First-principles data

Crystal & Space group & System & Functional & Remark & Result \\
\hline
strontium copper oxide (SrCu2O4) & I41/a, no. 88 & O-site S, substitution level 1/16 & SCAN+rVV10 & doubtful: it includes the strain energy of another functional's geometry & energy of substitution 2.33 eV \\
intermetallic TiAuAl & P-6m2, no. 187 & (11-20)-oriented surface, film thickness 6.5 Å & r²SCAN+SOC & - & work function Φ 4.56 eV \\
BiTeO4 & Cc, no. 9 & neutral Te on the Bi site (8-fold site), calculated in a cell of 24 atoms & r2SCAN meta-GGA & - & average outward breathing displacement of the defect's nearest neighbours -0.039 Å; largest displacement magnitude among host-lattice atoms 0.273 Å \\
lanthanum indium nitride (La6In2N) & Fm-3m, no. 225 & - & DFT-LDA & - & mean density of states in a window of roughly ±0.2 eV centred on EF 0.879 states/eV per atom \\
Rh2ZnGe & Fm-3m & (110) surface, 8.4 Å film & HSE06 hybrid DFT & doubtful: it includes the strain energy of another functional's geometry & surface energy per unit area 1.32 J m⁻² \\
niobium molybdenum titanium oxide (NbMoTi2O8) & C222, no. 21 & - & DFT (PBEsol) & - & ΔEf -2.67 eV atom⁻¹ \\
cobalt palladium selenide (CoPd3Se6) & R-3, no. 148 & - & HSE06 hybrid DFT & - & mean density of states in a window of roughly ±0.4 eV centred on EF 0.302 states/eV per atom; polycrystalline shear modulus in the Voigt-Reuss-Hill approximation 14.35 GPa; Young's modulus (Voigt–Reuss–Hill average) 39.98 GPa; elastic tensor component C11 129.3 GPa; elastic tensor component C12 58.63 GPa; elastic tensor component C13 42.42 GPa \\
Y2Ge2O7 & C2/m, no. 12 & - & DFT (PBEsol) & - & polycrystalline shear modulus in the Voigt-Reuss-Hill approximation 47.02 GPa; Young's modulus (Voigt–Reuss–Hill average) 125.8 GPa; Hill-averaged Poisson ratio 0.337; polycrystalline longitudinal sound velocity 6.386 km s⁻¹; polycrystalline transverse sound velocity 3.165 km s⁻¹; Debye temperature (elastic) 438.9 K \\
barium scandium tantalum oxide (Ba3Sc2TaO9) & P-3m1, no. 164 & neutral vacant Ba site (site 2 of 2), calculated in a cell of 30 atoms & MS-PBEl & - & mean density of states in a window of roughly ±0.4 eV centred on EF 0.717 states/eV per atom \\
scandium aluminum indium telluride (Sc2Al3InTe8) & C2/m, no. 12 & - & r2SCAN meta-GGA & - & theoretical density 5.097 g cm⁻³; average nearest-neighbor distance 2.740 Å; a 14.70 Å; unit-cell edge length b 8.394 Å; length of lattice vector c 8.390 Å; β (conventional cell) 124.7 deg \\
intermetallic Pd7PtSn & Fmm2, no. 42 & - & r2SCAN meta-GGA & - & volume 15.5 Å³/atom \\
magnesium iridium silicide (Mg2IrSi2) & P4/mbm, no. 127 & - & HSE06 hybrid DFT & - & mean density of states in a window of roughly ±0.2 eV centred on EF 0.117 states/eV per atom \\
2H-SnS2 & P-3m1, no. 164 & Sn-site Se, substitution level 1/9 & r²SCAN+rVV10 & - & energy of substitution 2.58 eV \\
intermetallic TiMo & Pmmn, no. 59 & (010)-oriented surface, film thickness 8.9 Å & r2SCAN meta-GGA & - & theoretical band-gap energy 0.00 eV \\
intermetallic Rh4Al & I4/m, no. 87 & (110)-oriented surface, film thickness 8.4 Å & r2SCAN meta-GGA & - & average nearest-neighbor distance 2.521 Å; height difference between the highest and lowest nuclei in the film 7.140 Å; smallest interatomic separation 2.474 Å \\
V2Mo2S4Te3Se & Pm, no. 6 & - & HSE06+D3(BJ) & - & theoretical band-gap energy 0.00 eV \\
intermetallic Sr6RhGa2 & P-62m, no. 189 & (10-10)-oriented surface, film thickness 15.3 Å & HSE06 hybrid DFT & - & work function Φ 2.42 eV \\
Hf2AsP & R3m, no. 160 & - & PET-OMAD-S (machine-learned potential) & - & volume 18.4 Å³/atom \\
intermetallic La3Ru2Cu4 & C2/m, no. 12 & (010)-oriented surface, film thickness 6.3 Å & HSE06 hybrid DFT & - & mean density of states in a window of roughly ±0.2 eV centred on EF 0.453 states/eV per atom \\
CuNiO2 & - & (100) film, about 7 Å thick (on the ordered crystal's own axes), with Li for the outermost Cu & BEEF-vdW & - & total magnetic moment per atom 0.08 μB per atom \\
intermetallic Zr4PtCu & - & (100)-oriented slab, thickness of about 10 Å, with substitution of the outermost Zr by Ti & DFT (PBEsol) & - & theoretical band-gap energy 0.00 eV \\
tungsten molybdenum rhenium sulfide (WMo2ReS8) & Cm, no. 8 & two-dimensional (2D) nanosheet, 2 monolayers & r²SCAN+D3(BJ) & - & mean density of states in a window of roughly ±0.2 eV centred on EF 0.360 states/eV per atom \\
calcium lead bromide (Ca2PbBr6) & P-31m, no. 162 & - & PBEsol+D3(BJ) & - & theoretical band-gap energy 3.53 eV \\
SrTlSCl & R3m, no. 160 & - & DFT (PBEsol) & - & theoretical largest Eg near the Fermi energy 2.560 eV; theoretical highest occupied to lowest unoccupied eigenvalue gap 2.560 eV \\